DFT results

According to PBEsol, randomly placed Br atoms on Cu sites in Cu (Fm-3m) (2.9 per 100 lattice sites) has a density of states at the Fermi level of 0.29 states/(eV atom). At the RPBE on rescaled r2SCAN geometries level, a freestanding (11-20) thin film (t = 0.21 nm) of Pd2Al3 (No. 164) (1-atomic-layer slab) shows a density of states at the Fermi level of 0.668 states/(eV atom). According to r2SCAN, a freestanding NW (wire axis ∥ [2-1-10], D = 1.35 nm) of Al3Ir (No. 194) (wire stoichiometry Al30Ir10, 40 atoms in the 1D unit cell) has a density of states at the Fermi level of 0.317 states/(eV atom). At the LDA on PBEsol geometries level, randomly distributed Ni_Al substitutional defects in Ni3Al (No. 221) (12% of Al sites or 2.9 defects per 100 total sites, initial magnetic moments parallel) (remark: any ferromagnetism of this host is weak, and may not be real) shows a density of states at the Fermi level of 1.2 states/(eV atom).